{"formula": "single Ti adatom on bare wurtzite ZnO(10-10)", "case": "surface reaction allowed", "xc": "HSE06+D3(BJ)//r2SCAN+rVV10", "remark": "the same calculation in r2SCAN+rVV10 missed its lab check; it reacts with the surface, and a lower structure may well be missing", "adsorption energy relative to the isolated gas-phase atom (positive = exothermic) [eV]": 6.35}
{"formula": "(31-41) TB in h.c.p. Os", "xc": "DFT (PBEsol)", "remark": "not checked against measurements", "W_sep [J m⁻²]": 6.06}